Calculated properties

P–Hg pair (neutral atoms, isolated), spin-polarized (unrestricted), lowest state found | scalar-relativistic r2SCAN | Nα − Nβ at R = 1.2 Å: 1 | Nα − Nβ at R = 1.3 Å: 1 | Nα − Nβ at R = 1.4 Å: 1 | Nα − Nβ at R = 1.5 Å: 1 | Nα − Nβ at R = 1.6 Å: 1 | Nα − Nβ at R = 1.8 Å: 1
an isolated pair of neutral Fe and Ge atoms, lowest electronic state found, spin-unrestricted | scalar-relativistic ωB97M-V (remark: unlike r2SCAN's) | Nα − Nβ at R = 1.2 Å: 0.00
an isolated pair of neutral He and Os atoms, lowest electronic state found, spin-unrestricted | scalar-relativistic r2SCAN | Nα − Nβ at R = 2.6 Å: 4 | Nα − Nβ at R = 2.8 Å: 4 | Nα − Nβ at R = 3 Å: 4
Sc–Rb pair (neutral atoms, isolated), spin-polarized (unrestricted), lowest state found | scalar-relativistic r2SCAN | Nα − Nβ at R = 0.6 Å: 0.00 | Nα − Nβ at R = 0.7 Å: 2 | Nα − Nβ at R = 0.8 Å: 2 | Nα − Nβ at R = 0.9 Å: 4 | Nα − Nβ at R = 1 Å: 4 | Nα − Nβ at R = 1.1 Å: 6
B–Y pair (neutral atoms, isolated), spin-polarized (unrestricted), lowest state found | scalar-relativistic CCSD(T) (remark: unlike r2SCAN's) | Nα − Nβ at R = 0.35 Å: 0.00 | Nα − Nβ at R = 1.8 Å: 0.00
As–Sr pair (neutral atoms, isolated), spin-polarized (unrestricted), lowest state found | scalar-relativistic r2SCAN | Nα − Nβ at R = 1.4 Å: 1 | Nα − Nβ at R = 1.5 Å: 1 | Nα − Nβ at R = 1.6 Å: 1 | Nα − Nβ at R = 1.8 Å: 1 | Nα − Nβ at R = 2 Å: 1 | Nα − Nβ at R = 2.2 Å: 1
B–Rb pair (neutral atoms, isolated), spin-polarized (unrestricted), lowest state found | scalar-relativistic Hartree-Fock (remark: unlike r2SCAN's) | Nα − Nβ at R = 0.3 Å: 4
K–Ni pair (neutral atoms, isolated), spin-polarized (unrestricted), lowest state found | scalar-relativistic r2SCAN | Nα − Nβ at R = 0.2 Å: 3 | Nα − Nβ at R = 0.25 Å: 1 | Nα − Nβ at R = 0.3 Å: 1 | Nα − Nβ at R = 0.35 Å: 1 | Nα − Nβ at R = 0.4 Å: 1 | Nα − Nβ at R = 0.45 Å: 3
Si–Te pair (neutral atoms, isolated), spin-polarized (unrestricted), lowest state found | scalar-relativistic r2SCAN | Nα − Nβ at R = 0.25 Å: 0.00 | Nα − Nβ at R = 0.3 Å: 0.00 | Nα − Nβ at R = 0.35 Å: 0.00 | Nα − Nβ at R = 0.45 Å: 4 | Nα − Nβ at R = 0.5 Å: 2 | Nα − Nβ at R = 0.6 Å: 0.00
an isolated pair of neutral Ag and Hg atoms, lowest electronic state found, spin-unrestricted | scalar-relativistic PBE0 (remark: unlike r2SCAN's) | Nα − Nβ at R = 0.5 Å: 3
Br–Sb pair (neutral atoms, isolated), spin-polarized (unrestricted), lowest state found | scalar-relativistic r2SCAN | Nα − Nβ at R = 0.3 Å: 2 | Nα − Nβ at R = 0.35 Å: 2 | Nα − Nβ at R = 0.4 Å: 2 | Nα − Nβ at R = 0.45 Å: 4 | Nα − Nβ at R = 0.5 Å: 4 | Nα − Nβ at R = 0.6 Å: 4
Na–Y pair (neutral atoms, isolated), spin-polarized (unrestricted), lowest state found | scalar-relativistic ωB97M-V (remark: unlike r2SCAN's) | Nα − Nβ at R = 0.6 Å: 0.00 | Nα − Nβ at R = 1 Å: 2 | Nα − Nβ at R = 1.1 Å: 2 | Nα − Nβ at R = 1.2 Å: 2 | Nα − Nβ at R = 1.3 Å: 2 | Nα − Nβ at R = 3 Å: 2